Computed values

r²SCAN+D3(BJ)-ATM predicts that the point defect Bi_As in Ca5As4P4 (space group C2/m, no. 12) (1/8 substitution) has a theoretical widest gap near the Fermi level of 0.948 eV and a theoretical gap between filled and empty levels of 0.948 eV.